DFT-PBEsol predicts that Zr3S3Se2Te (P3m1) (+1.6% biaxial strain in the (0001) plane) has a density of states within about 0.2 eV of the Fermi energy of 0.209 states/eV per atom.
PET-OMat-S (machine-learned potential) predicts that Fe$_{12}$Si$_{5}$ (R32) has an incompressibility of 160 GPa.
MACE-MPA-0 (machine-learned potential) gives CaSiSe3 (Pm-3m) a frequency of the lowest Γ-point optical mode (negative values denote imaginary frequencies) of -143.5 1/cm.
SevenNet-l3i5 (machine-learned potential) gives AgLi$_{5}$O$_{4}$ (C2/m) a Hill shear modulus of 36.50 GPa, an E$_{VRH}$ of 93.15 GPa, a Poisson's ratio (Hill) of 0.276, a polycrystalline longitudinal sound velocity of 6.053 km s⁻¹, a polycrystalline shear wave velocity of 3.366 km s⁻¹ and a Debye temperature Θ$_{D}$ from the average sound velocity of 507.3 K.
WC predicts that a two-dimensional crystal of arsenic selenide (+2.4% in-plane biaxial strain) has a calculated band gap of 0.42 eV.
EAM (force field) predicts that Ag$_{2}$Co$_{2}$Cu (I4mm) has a C$_{44}$ of 65.80 GPa, a Poisson's ratio (Hill) of 0.360, a polycrystalline longitudinal sound velocity of 4.350 km s⁻¹, a polycrystalline shear wave velocity of 2.036 km s⁻¹ and a Debye temperature Θ$_{D}$ from the average sound velocity of 283.8 K.
DFT-r2SCAN gives Zn2Co2CuO5 (Amm2) a volumetric mass density of 6.392 g/cm3, a ⟨d$_{NN}$⟩ of 1.944 angstrom, a cell length a of 2.865 angstrom, a lattice constant b of 3.847 angstrom, a c-axis length of 18.49 angstrom and a mean bond length between the Zn site and its 8 nearest neighbours of 2.345 angstrom.
MACE-MPA-0 (machine-learned potential) predicts that BiCs$_{2}$I$_{6}$In (Fm$\bar{3}$m) has a volume of 52.3 Å^3/atom.
EV93 gives FeO$_{2}$Zn (Pmmm) a net spin moment of 0.00 μB per atom.
DFT-PBEsol predicts that CdGeSe$_{4}$Zn (I$\bar{4}$) ((001) in-plane biaxial strain of -3%) has a conduction-band effective mass of 0.11 m₀.
DFT-HSE06 predicts that AsLaPt$_{2}$ (I$\bar{4}$2d) (remark: without LO-TO splitting) has an ω$_{max}$(Γ) of 312 1/cm.
N12 predicts that GaAl2N2As (P3m1) (+0.75% biaxial strain in the (10-10) plane) has a volume of 13.6 Å^3/atom.
MACE-MPA-0 (machine-learned potential) predicts that CePd2Zn3 (P6/mmm) has a volume of 18.0 Å^3/atom.
DD-r²SCANH gives AlHfMgO$_{6}$Sc (R3) a calculated smallest valence-to-conduction band gap at the same k-point of 7.600 eV.
DFT-PBEsol gives Cu$_{2}$Fe$_{3}$IrRh$_{2}$ (Fmmm) a density of states within about 0.2 eV of the Fermi energy of 0.903 states/eV per atom, a spin polarization around the Fermi energy of -17.20 % and a largest single-site spin moment (m$_{max}$) of 2.840 μB.
MACE-MPA-0 (machine-learned potential) gives VNi5 (C2/m) an incompressibility of 213 GPa.